Simulation summary

Compound  Space group  Method  Result
monoclinic Al1 La1 Se2  Pm, No. 6  r2SCAN  V$_{zz}$ at the La nucleus 3.51 ×10²¹ V/m²; lanthanum electric field gradient (EFG) asymmetry parameter 0.77; absolute value of eQV_zz/h at the lanthanum nucleus 17.5 MHz; La NQR frequency ν$_{NQR}$ (highest line) 3.50 MHz; V$_{zz}$ at the Al nucleus -3.68 ×10²¹ V/m²; aluminum electric field gradient (EFG) asymmetry parameter 0.28
Cs4BaSn3Se9  R3  r2SCAN+rVV10  V$_{zz}$ at the Ba nucleus -2.12 ×10²¹ V/m²; barium electric field gradient (EFG) asymmetry parameter 0.00; absolute value of eQV_zz/h at the barium nucleus 12.1 MHz; Ba NQR frequency ν$_{NQR}$ (highest line) 6.04 MHz; V$_{zz}$ at the Sn nucleus 9.74 ×10²¹ V/m²; tin electric field gradient (EFG) asymmetry parameter 0.82
monoclinic La3 Rh1 Si3  C2/m, No. 12  r2SCAN  V$_{zz}$ at the Rh nucleus 5.11 ×10²¹ V/m²; rhodium electric field gradient (EFG) asymmetry parameter 0.75
monoclinic Mo6 Nb2 V3  C2/m, No. 12  r2SCAN  V$_{zz}$ at the Nb nucleus 2.06 ×10²¹ V/m²; niobium electric field gradient (EFG) asymmetry parameter 0.17; absolute value of eQV_zz/h at the niobium nucleus 15.9 MHz; Nb NQR frequency ν$_{NQR}$ (highest line) 2.64 MHz